First-principles data

Calculations on HfN4Ti4 [I4/m, tetragonal] (face: (0 0 1)) with r2SCAN yield an average surface energy γ_avg of the Wulff particle of 1.60 J m-2, a Wulff area ratio A_{hkl}/A_total for the dominant form of 66 %, an equilibrium morphology flatness of 1.02, a degree of elongation of the equilibrium particle shape of 1, a Wulff crystal sphericity of 0.81 and a ΔEf (5 nm particle) of -1.601 eV per atom. Calculations on Na3CaOF3 [Pm-3m] with r2SCAN yield an incompressibility of 69 GPa. With r2SCAN, we obtain for the (01-18) surface of HfTi2TaC3N [R3m] (remark: on the second side of (01−18), with the saddle 0.20 eV below the gas) an activation barrier Ea for dissociative adsorption of NH3(g) calculated with the r2SCAN functional of 0.00 eV. With r2SCAN, we obtain for B8Cd14O25 [P1, triclinic] an incompressibility of 96 GPa.